## SrInBi2 (P4/mmm)
r2SCAN+rVV10 results
V/N: 30.6 A^3/atom

## BaTa₂O₆ (Pbam)
r2SCAN, harmonic results
min. optical phonon freq. at Γ (DFT-r2SCAN, neg. if imag.): 51 cm⁻¹
highest optical phonon frequency at the Gamma point calculated with r2SCAN without LO/TO splitting: 839 cm⁻¹
lowest phonon frequency at cell-doubling wave vectors from r2SCAN (negative values denote imaginary modes): 21 cm⁻¹
most negative vibrational frequency with the r2SCAN meta-GGA (0 if all frequencies are real): 0 cm⁻¹
highest lattice vibrational frequency from the r2SCAN meta-GGA: 913 cm⁻¹
r²SCAN mean phonon frequency: 343 cm⁻¹

## SrCuSn₂ (Cmcm)
r2SCAN+rVV10 results
elongation of the Wulff polyhedron: 1.16
equilibrium crystal shape (ECS) flatness: 1.108
surface energy weighted by Wulff facet area fractions: 0.82 J/m²
E_form (5 nm NP): -0.329 eV atom⁻¹
ECS sphericity: 0.94

## In₂O₃ (Pbcn)
DFT (r2SCAN) results
elongation of the Wulff polyhedron: 1.02
equilibrium crystal shape (ECS) flatness: 1.08
surface area fraction of the dominant form on the equilibrium crystal shape: 25 %
surface energy weighted by Wulff facet area fractions: 1.42 J/m²
E_form (5 nm NP): -1.676 eV atom⁻¹
ECS sphericity: 0.96

## Li₂HfMoO₆ (Pc), Vac_O⁰
DFT (r2SCAN) results
remark: unsure
vacancy-induced Δμ_tot: 0.00 μB

## HfSeS (P3m1)
r2SCAN+rVV10 results
crystallographic density Dx: 6.74 g/cm3
energy relative to the most stable decomposition products: 2 meV/atom
atomisation energy per atom: 5.83 eV atom⁻¹

## Sr₂ErTaO₆ (P2₁/c), Vac_O⁰, O-rich conditions
DFT (r2SCAN) results
formation enthalpy: 7.06 eV

## RaSiO₃ (P2₁2₁2₁)
DFT (r2SCAN) results
net magnetization: 0.00 μB/atom

## Ge₃Se₄ (P2₁2₁2₁)
hybrid DFT (HSE06) results
calculated energy gap: 1.03 eV

## Ta5W4 (I4/mmm), (109) surface
DFT (r2SCAN) results
surface energy σ: 3.00 J/m²

## ordered Ga₀.₅Al₁.₅O₃ (R3̄)
DFT (r2SCAN) results
r2SCAN high-frequency relative permittivity: 3.28

## YMn₄Al₈ (I4/mmm)
DFT (r2SCAN) results
crystallographic density Dx: 4.33 g/cm3
energy relative to the most stable decomposition products: -9 meV/atom
atomisation energy per atom: 3.89 eV atom⁻¹
DOS at EF: 0.30 per eV per atom

## BaIn2 (Imma), (011) surface
DFT (r2SCAN) results
DFT-r2SCAN adsorption energy of atomic oxygen: -0.57 eV

## (211)-oriented A15 W₃Si surface
DFT (r2SCAN) results
surface energy σ: 2.78 J/m²

## TiIrZn₂ (Pmmn), Vac_Zn⁰
DFT (r2SCAN) results
vacancy-induced Δμ_tot: 0.00 μB

## NdBiOS₂ (P4/nmm)
r2SCAN+rVV10 results
ΔHf: -1.93 eV atom⁻¹

## β-Mn2V2O7 (C2/m), (111) surface
r2SCAN+U results
surface energy σ: 0.67 J/m²

## La₂Ru₁₂P₇ (P6̄)
DFT (r2SCAN) results
net magnetization: 0.00 μB/atom

## SrCaYBiO₆ (P1̄)
DFT (r2SCAN) results
crystallographic density Dx: 6.03 g/cm3
energy relative to the most stable decomposition products: 4 meV/atom
atomisation energy per atom: 5.38 eV atom⁻¹

## (111)-oriented Ca₂ZrO₄ surface (Pbam)
DFT (r2SCAN) results
semilocal EA: 0.93 eV
ionization potential (semilocal DFT): 5.31 eV

## CePt₂Au₃ (P6/mmm)
DFT (r2SCAN) results
remark: the magnetic order is undecided
net magnetization: 0.00 μB/atom

## huntite-type HoFe₃(BO₃)₄ (R32)
r2SCAN+U results
remark: 4f levels left out
calculated minimum direct band gap: 2.70 eV

## (210)-oriented CaPtCd surface (Pnma)
DFT (r2SCAN) results
surface energy σ: 0.83 J/m²

## Nd3Rh7Sb4 (C2/m)
DFT (r2SCAN) results
compression modulus: 133 GPa